First-principles data

According to r²SCAN+rVV10, Sc(NO3)3 (P21/c) has an effective mass of holes at 19° to the a-axis of 6.6 m0, a b-axis hole effective mass of 9.6 m0 and a hole effective mass at 19° from the normal to the ab plane of 12 m0. At the DFT (r2SCAN) level, BaAg3F6 (Cmmm) shows a magnetic moment of 0.00 Bohr magnetons per atom. At the DFT (r2SCAN) level, ScPt (Cmcm) shows a formation enthalpy of -1.28 eV per atom. Experimentally, ScPt (phase not stated) has a formation enthalpy of -209.6 kJ/mol (298 K, high temperature calorimetry). According to DFT (r2SCAN), YV6Sn4 (R-3m) has a number of 5p electrons per tin atom in filled states of 3.1 and a Sn 5p-band center vs. EF (occupied states) of -3.03 eV. According to DFT (r2SCAN), langbeinite-type Rb2Cd2(SO4)3 has a calculated minimum direct energy gap of 4.80 eV. According to DFT (r2SCAN), BaZrO3 (R-3c) has a bulk elastic modulus of 155 GPa. At the r²SCAN+rVV10 level, CsK2Ag3P2 (R-3m) shows an average QTAIM atomic volume of Cs of 36.5 Å³, an average QTAIM atomic volume of K of 21.0 Å³, an average QTAIM atomic volume of Ag of 24.4 Å³ and an average QTAIM atomic volume of P of 31.8 Å³. At the r²SCAN+rVV10 level, CsAgPaSe4 (P21/m) shows a Pa 5f-band center vs. EF (occupied states) of -1.86 eV, a number of 4p electrons per selenium atom in filled states of 4.4 and a Se 4p-band center vs. EF (occupied states) of -2.96 eV. According to hybrid DFT (HSE06), Au2SnP2 (Cmcm) has a calculated VBM–CBM gap of 0.00 eV. At the DFT (r2SCAN) level, Ca2Au3ZnAl4 (P-4m2) shows a formation enthalpy of -0.61 eV per atom. According to DFT (r2SCAN), Ca2Zn3Al6 (P-62m) has a color coordinate L* of 83, a redness (a*) of 0.00, a b* value of -4 and a chroma C* of 4. At the r²SCAN+rVV10 level, AgPSe3 (C2/m) shows a ΔE_hull of 15 meV atom⁻¹, an E_coh per atom of 3.06 eV per atom and a volumetric mass density of 5.32 g/cm³.